Simulation summary

r2SCAN predicts that Cs3K2TlF6 (C2/m) has a mean Bader charge (Cs) of 0.88 e, a mean Bader charge (K) of 0.88 e, a mean Bader charge (Tl) of 0.82 e and a mean Bader charge (F) of -0.87 e.
r2SCAN gives Hf3Cu4Ga2 (P-62m) an energy of formation of -0.36 eV per atom.